{"formula": "4H-SiC", "sg": "P63mc", "case": "P on C's site next to vanadium (V, which isn't a vacancy) on Si's site, 4H polytype, charge +2, C3v symmetry, atom: the defect's P, with 3 Si and 1 V as neighbours", "xc": "r2SCAN", "on-site IFC along the stiffest principal axis (rest of the lattice fixed) [eV/Å²]": 22.8, "on-site force constant along the intermediate principal axis (all other atoms fixed) [eV/Å²]": 22.5, "lowest eigenvalue of the single-atom Hessian (all other atoms frozen) [eV/Å²]": 20.2}